Simulation summary

[PBEsol] BaPbMnO4 in I4mm (remark: doubtful: it relaxed to a cell whose proportions differ from the given one's by over 8%): formation energy = -1.96 eV atom⁻¹
[vdW-DF2] Ti4Al in I4/mmm (remark: doubtful: it includes the strain energy of another functional's geometry): formation energy = -0.13 eV atom⁻¹
[AM05] Mn3CuPtNi7 in Pmmm (remark: doubtful: it includes the strain energy of another functional's geometry): formation energy = -0.10 eV atom⁻¹
[BEEF-vdW] Mn3Fe2Co2 in R3m (remark: doubtful: it includes the strain energy of another functional's geometry): formation energy = 0.16 eV atom⁻¹